Computed values

DFT (LDA) predicts that a nanosheet of hexagonal InTe (P$\bar{6}$m2) (3 ML) has a mean electron effective mass of 0.10 m_e. DFT (LDA) predicts that monoclinic HfZrP$_2$Cl$_2$ (Pm) (remark: doubtful: it includes the strain energy of another functional's geometry) has a formation energy of -1.2 eV/atom. DFT-HSE06 gives Ge a calculated band gap of 0.2 eV. DFT-PBEsol predicts that rhombohedral SrPtZnGa(11$\bar{2}$0) (R3m) (6.5 Å thick film) has a density of states within about 0.2 eV of the Fermi level of 0.385 states/eV per atom. DFT-PBEsol predicts that a neutral B monovacancy (VB) (site 3 of 4) in trigonal WMoB$_4$ (P$\bar{3}$m1) (48-atom supercell, elemental reference states) has a formation energy of 2.8 eV. PBE+D3(BJ) gives trigonal ZrSSe (P3m1) a calculated band gap of 0.4 eV. Experiment gives ZrSSe (P-3m1) a band gap of 1.46 eV (single crystal, n-type, approximate). WC predicts that orthorhombic TiSi(0 1 0) (Cmmm) (6.3 Å thick film) has a work function of 3.6 eV. DFT (LDA) gives orthorhombic Au$_3$In(1 0 0) (Pmmn) (4.7 Å thick film) a work function of 5.0 eV. PBE+D3(BJ) predicts that a neutral W vacancy (site 1 of 4) in W4S7Se (P3m1) (48-atom cell, from the pure elements) has a formation energy of 6.4 eV. PET-OMAD-S+D3(BJ) (machine-learned potential) predicts that In2AlAs2Sb (Imm2) (remark: without LO-TO splitting) has a highest zone-center phonon frequency of 337 cm-1. DFT-r2SCAN gives LuFeAlO4 (Cm) (remark: doubtful) a density of states within about 0.4 eV of the Fermi level of 0.255 states/eV per atom and a spin polarisation near the Fermi level of -99.41 %. DFT-PBEsol predicts that monoclinic In$_6$P$_3$Sb$_2$As (Cm) has a formation energy of -0.1 eV/atom.